Simulation summary

formula & space group & functional & result \\
\hline
CaAuN & P42/mmc & HSE06 with spin-orbit coupling & SOC-included electronic gap at the HSE06 level 0.21 eV; signed inversion gap at the HSE06 level (positive if normal, negative if inverted) 0.21 eV; HSE06 topological band gap 0.00 eV \\
BaPb2P2 & R-3m & HSE06 with spin-orbit coupling & SOC-included electronic gap at the HSE06 level 0.19 eV; signed inversion gap at the HSE06 level (positive if normal, negative if inverted) 0.19 eV \\
LaAsO$_3$ & Pm$\bar{3}$m & HSE06 with spin-orbit coupling & SOC-included electronic gap at the HSE06 level 0.00 eV; signed inversion gap at the HSE06 level (positive if normal, negative if inverted) -1.68 eV; HSE06 topological band gap 0.00 eV \\
Ag$_2$O & I4$_1$/amd & HSE06 with spin-orbit coupling & SOC-included electronic gap at the HSE06 level 0.00 eV; signed inversion gap at the HSE06 level (positive if normal, negative if inverted) 1.73 eV; HSE06 topological band gap 0.00 eV \\
IrTeI & Pmmn & HSE06 with spin-orbit coupling & SOC-included electronic gap at the HSE06 level 0.00 eV; signed inversion gap at the HSE06 level (positive if normal, negative if inverted) 0.25 eV \\
SrPt & P63/mmc & HSE06 with spin-orbit coupling & SOC-included electronic gap at the HSE06 level 0.00 eV; signed inversion gap at the HSE06 level (positive if normal, negative if inverted) -1.86 eV; HSE06 topological band gap 0.00 eV \\
Bi$_2$MgI$_2$ & R$\bar{3}$m & HSE06 with spin-orbit coupling & SOC-included electronic gap at the HSE06 level 0.49 eV; HSE06 topological band gap 0.49 eV \\
MgBiPo & R-3m & HSE06 with spin-orbit coupling & SOC-included electronic gap at the HSE06 level 0.00 eV; HSE06 topological band gap 0.00 eV \\